Computed values

HSE06 on r²SCAN geometries predicts that an O atom (bonded to 2 Ga and 1 Zn; 3.48 Å from the defect) at an O vacancy holding two H (charge +2; as one H on metal and a hydroxyl; the missing O was bonded to 2 Ga and 1 Zn; nearest metals Zn at 1.7 Å, Ga at 1.8 Å, Ga at 3.1 Å, Ga at 3.3 Å and Ga at 3.3 Å) in amorphous GaZnO_x (Ga/Zn = 2/1) (remark: such values missed their lab check; a learned potential made the glass; includes a lasting rearrangement of the glass) has a quadrupole coupling C_Q of ¹⁷O of 5.29 MHz.
HSE06 on r²SCAN geometries predicts that an O atom (bonded to 3 Ga; 3.07 Å from the defect) at interstitial H (charge -1; as H on metal; nearest metals Ga at 1.5 Å, Ga at 2.6 Å, Ga at 3.4 Å, Ga at 3.4 Å and Ga at 3.5 Å) in a-Ga2O3 (remark: such values missed their lab check; a learned potential made the glass; usually not the lowest form at this charge) has a quadrupole coupling C_Q of ¹⁷O of 6.31 MHz.
HSE06 on r²SCAN geometries predicts that an O atom (bonded to 2 Ga and 1 Zn; 2.83 Å from the defect) at interstitial H (charge +1; as a hydroxyl; nearest metals Zn at 2.4 Å, Zn at 2.6 Å, Ga at 2.6 Å, In at 2.8 Å and Ga at 2.8 Å) in amorphous In-Ga-Zn-O (In:Ga:Zn = 1:1:2) (remark: such values missed their lab check; a learned potential made the glass) has a quadrupole coupling C_Q of ¹⁷O of 5.77 MHz.
HSE06 on r²SCAN geometries predicts that an O atom (bonded to 1 In and 2 Ga at 1.88 to 2.11 Å) in amorphous In-Ga oxide (In:Ga = 1:2) (defect-free, quenched sample 7) (remark: such values missed their lab check; a learned potential made the glass) has a quadrupole coupling C_Q of ¹⁷O of 5.28 MHz.
HSE06 on r²SCAN geometries gives an O atom (neighbours Ga at 1.98 Å (which has 5 O), In at 2.15 Å (6 O), In at 2.17 Å (6 O), In at 2.25 Å (5 O); 2.03 Å from the defect) at an O vacancy holding one H (charge +1; as H on metal; the missing O was bonded to 2 In and 2 Ga; nearest metals Ga at 1.6 Å, In at 2.2 Å, In at 2.3 Å, Ga at 2.6 Å and Ga at 3.6 Å) in amorphous InGaO_x (In/Ga = 1/1) (remark: such values missed their lab check; a learned potential made the glass) a quadrupole coupling C_Q of ¹⁷O of 2.89 MHz and a field-gradient asymmetry η of 0.78.
r2SCAN meta-GGA gives an O atom (bonded to 2 In and 1 Ga; 3.73 Å from the defect) at an O vacancy (charge 0; the missing O was bonded to 4 In; nearest metals In at 1.8 Å, In at 2.0 Å, In at 2.4 Å, In at 2.6 Å and In at 3.3 Å) in amorphous InGaO_x (In/Ga = 3/1) (remark: such values missed their lab check; a learned potential made the glass; it may ionize in a larger cell) a quadrupole coupling C_Q of ¹⁷O of 5.26 MHz and a field-gradient asymmetry η of 0.57.
LAK on r²SCAN geometries predicts that an O atom (bonded to 1 Ga and 2 Zn; 3.88 Å from the defect) at interstitial H (charge -1; as a hydroxyl; nearest metals Zn at 2.4 Å, In at 2.4 Å, Zn at 2.4 Å, In at 2.5 Å and Zn at 2.9 Å) in amorphous In-Ga-Zn oxide (In:Ga:Zn = 5:1:6) (remark: such values missed their lab check; a learned potential made the glass; the structure isn't a minimum in HSE06; it may ionize in a larger cell; metals trap two of the electrons, and in HSE06 such forms are almost never as stable as charge +1) has a quadrupole coupling C_Q of ¹⁷O of 5.11 MHz.
r2SCAN meta-GGA predicts that an O atom (bonded to 3 Ga; 3.23 Å from the defect) at an O vacancy with two H 4.0 and 5.8 Å away (charge +2; as one H on metal and a hydroxyl; the missing O was bonded to 3 Ga; the metals nearest to the vacant site are Ga at 2.1 Å, Ga at 2.2 Å, Ga at 2.6 Å, Ga at 2.8 Å and Ga at 3.0 Å) in amorphous InGaO_x (In/Ga = 1/5) (remark: such values missed their lab check; a learned potential made the glass; includes a lasting rearrangement of the glass) has a quadrupole coupling C_Q of ¹⁷O of 4.80 MHz and a field-gradient asymmetry η of 0.27.
LAK on r²SCAN geometries predicts that an O atom (bonded to 3 In and 1 Ga; 3.17 Å from the defect) at an O vacancy (charge 0; the missing O was bonded to 2 In and 1 Ga; nearest metals In at 1.6 Å, Ga at 1.7 Å, In at 2.6 Å, In at 3.3 Å and In at 3.6 Å) in amorphous In-Ga oxide (In:Ga = 2:1) (remark: such values missed their lab check; a learned potential made the glass) has a quadrupole coupling C_Q of ¹⁷O of 1.01 MHz.
LAK on r²SCAN geometries gives an O atom (bonded to 4 In; 3.63 Å from the defect) at an O vacancy (charge 0; the missing O was bonded to 3 In and 1 Zn; nearest metals In at 1.9 Å, Zn at 1.9 Å, In at 2.1 Å, In at 3.2 Å and Zn at 3.5 Å) in amorphous In-Ga-Zn-O (In:Ga:Zn = 3:2:1) (remark: such values missed their lab check; a learned potential made the glass; it may ionize in a larger cell) a quadrupole coupling C_Q of ¹⁷O of 2.33 MHz.
LAK on r²SCAN geometries gives an O atom (bonded to 2 Ga and 1 Zn; 3.24 Å from the defect) at interstitial H (charge +1; as a hydroxyl; nearest metals Zn at 2.2 Å, Zn at 2.4 Å, In at 2.6 Å, Zn at 2.6 Å and Ga at 2.9 Å) in amorphous In-Ga-Zn-O (In:Ga:Zn = 1:3:2) (remark: such values missed their lab check; a learned potential made the glass) a quadrupole coupling C_Q of ¹⁷O of 4.61 MHz.
r2SCAN meta-GGA gives an O atom (bonded to 4 Zn; 3.49 Å from the defect) at interstitial H (charge +1; as a hydroxyl; nearest metals Ga at 2.5 Å, Zn at 2.6 Å, Zn at 2.9 Å, Zn at 2.9 Å and Zn at 3.0 Å) in amorphous GaZnO_x (Ga/Zn = 1/5) (remark: such values missed their lab check; a learned potential made the glass) a quadrupole coupling C_Q of ¹⁷O of 2.05 MHz and a field-gradient asymmetry η of 0.24.
r2SCAN meta-GGA gives an O atom (bonded to 1 In and 3 Zn at 1.98 to 2.09 Å) in amorphous In-Ga-Zn-O (In:Ga:Zn = 1:3:6) (melt-quench model no. 8, without defects) (remark: such values missed their lab check; a learned potential made the glass) a quadrupole coupling C_Q of ¹⁷O of 1.32 MHz and a field-gradient asymmetry η of 0.21.
LAK on r²SCAN geometries predicts that an O atom (bonded to 1 Ga and 3 Zn; 3.33 Å from the defect) at an O vacancy with one H 4.2 Å away (charge -1; as H on metal; the missing O was bonded to 4 Zn; the metals nearest to the vacant site are Zn at 1.5 Å, Zn at 1.7 Å, In at 2.1 Å, Zn at 2.7 Å and Zn at 3.3 Å) in amorphous In-Ga-Zn-O (In:Ga:Zn = 1:1:4) (remark: such values missed their lab check; a learned potential made the glass; it may ionize in a larger cell; metals trap two of the electrons, and in HSE06 such forms are almost never as stable as charge +1) has a quadrupole coupling C_Q of ¹⁷O of 2.71 MHz.
HSE06 on r²SCAN geometries predicts that an O atom (bonded to 1 In and 3 Zn; 3.57 Å from the defect) at interstitial H (charge -1; as a hydroxyl; nearest metals Zn at 2.4 Å, Zn at 2.9 Å, In at 2.9 Å, Zn at 2.9 Å and In at 3.0 Å) in amorphous In-Zn oxide (In:Zn = 1:3) (remark: such values missed their lab check; a learned potential made the glass; it may ionize in a larger cell; metals trap two of the electrons, and in HSE06 such forms are almost never as stable as charge +1; includes a lasting rearrangement of the glass) has a quadrupole coupling C_Q of ¹⁷O of -1.81 MHz.
r2SCAN meta-GGA gives an O atom (bonded to 2 In and 2 Zn at 1.90 to 2.15 Å) in amorphous In-Ga-Zn-O (In:Ga:Zn = 5:1:3) (melt-quench model no. 6, without defects) (remark: such values missed their lab check; a learned potential made the glass) a quadrupole coupling C_Q of ¹⁷O of -1.91 MHz and a field-gradient asymmetry η of 0.72.